Calculated properties

Within r2SCAN+rVV10, the reaction F* + BF2* → BF3 (ligand's removal by a reducing agent's fragment; following BF3 → BF2* + F*; the grafted B is bonded to one Pt of the surface) on bare Pt(111) facet (1.07 nm² supercell) (remark: not checked against measurements; its electronic state is in doubt; the saddle may be that of another motion) is found to have an E$_a$ of 0.15 eV, an E$_a$,rev (from adsorbed products) of 1.38 eV and an E$_a$,overall incl. desorption (largest energy increase from any state to a later one) of 0.34 eV.
the oxidative addition Co(CH$_2$CHCH$_2$)(CO)$_2$(g) + CH$_3$CH$_2$I(g) → Co(CH$_2$CHCH$_2$)(C$_2$H$_5$)I(CO)$_2$(g) was studied in transition-state theory with Eckart tunneling on r2SCAN-D4//ωB97X-D3(BJ) (remark: the same calculation in ωB97M-V missed its lab check on rates; may be far slower at low pressure; backside and radical paths weren't searched), where its log10(k$_∞$/cm³ molecule⁻¹ s⁻¹) at 100 °C equals -28.2, its log10(k$_∞$/cm³ molecule⁻¹ s⁻¹) at 200 °C equals -25.5, its log10(k$_∞$/cm³ molecule⁻¹ s⁻¹) at 300 °C equals -23.7 and its log10(k$_∞$/cm³ molecule⁻¹ s⁻¹) at 400 °C equals -22.4.